Formula	Space group	Theory	Result
Cs2PtF6	P-3m1	HSE06@PBE	calculated band-gap energy 4.8 eV
Fe5Ge	Cmmm	r²SCAN	atomic volume 12 Å^3/atom